Calculated properties

hexagonal HgBe3Te4 in P6_3mc / r²SCAN / energy of formation: -0.35 eV/atom
Pd2Al5 in I4/mmm / PBEsol / energy of formation: -0.49 eV/atom
monoclinic Ba11SrLu23AgO48 in Pm / r²SCAN / energy of formation: -3.42 eV/atom
monoclinic AcWO4Cl in P2_1/c / r²SCAN / energy of formation: -2.93 eV/atom
orthorhombic Gd2MgThO6 in Cmc2_1 / r²SCAN / energy of formation: -3.62 eV/atom
KInS2 in P212121 / r²SCAN+rVV10 / energy of formation: -1.14 eV/atom
monoclinic Eu2CBi in Cc / r²SCAN+rVV10 / energy of formation: -0.72 eV/atom
orthorhombic K4W4O13 in Cmcm / r²SCAN / energy of formation: -2.35 eV/atom
BaAuAs in P63/mmc / r²SCAN / energy of formation: -1.09 eV/atom
triclinic Bi8In3IrTa3AsO28 in P1 / HSE06 / energy of formation: -1.64 eV/atom
tetragonal PbSiO4 in I4_1/amd / r²SCAN+rVV10 / energy of formation: -1.91 eV/atom
monoclinic Sc3TaC3 in P2_1/m / r²SCAN+rVV10 / energy of formation: -0.75 eV/atom
orthorhombic Zn27Se26 in Imm2, no spin / r²SCAN / energy of formation: -0.79 eV/atom
orthorhombic TaCo5 in Pmmn / r²SCAN / energy of formation: 0.03 eV/atom
chalcopyrite magnesium germanium phosphide / r²SCAN+rVV10 / energy of formation: -0.39 eV/atom
Ni3GeSi5 in P3m1 / r²SCAN / energy of formation: -0.29 eV/atom
orthorhombic TmZrGe4 in Amm2 / r²SCAN / energy of formation: -0.65 eV/atom
orthorhombic NaSrPd4Si4 in Cmmm / r²SCAN / energy of formation: -0.62 eV/atom
monoclinic Cu4GeSiS6 in Pc / HSE06 / energy of formation: -0.51 eV/atom
cubic Hf7Nb2N9 in Fm-3m / r²SCAN / energy of formation: -1.76 eV/atom
monoclinic CaMgAuI5 in C2/m / r²SCANh / energy of formation: -1.19 eV/atom
spinel cadmium gallate / r²SCAN / energy of formation: -1.86 eV/atom; vs experiment: formation enthalpy = -324.1 kcal/mol, or -2.008 eV/atom (298 K)
triclinic Ba4Sr12LaSbS16 in P-1 / r²SCAN+rVV10 / energy of formation: -2.39 eV/atom
triclinic Hg10TcSiSe4S8 in P1 / r²SCAN+rVV10 / energy of formation: -0.12 eV/atom
tetragonal Hf3Au4Sn4 in I-42m / r²SCAN / energy of formation: -0.43 eV/atom
orthorhombic ErRu3Si2 in Imma / r²SCAN / energy of formation: -0.71 eV/atom
hexagonal Ta36InSi17C18 in P-6m2 / r²SCAN / energy of formation: -0.55 eV/atom
trigonal Mg2Sn7Te10 in P-3m1 / r²SCAN / energy of formation: -0.37 eV/atom
monoclinic La2ScZrN4 in P2/m / r²SCAN / energy of formation: -1.73 eV/atom
trigonal Mg2Sn5Te8 in P-3m1 / PBEsol / energy of formation: -0.34 eV/atom
triclinic GdSn2NbV8O28 in P-1 / r²SCAN / energy of formation: -2.53 eV/atom
triclinic Pd2Sc23Ga7O48 in P1 / HSE06 / energy of formation: -3.10 eV/atom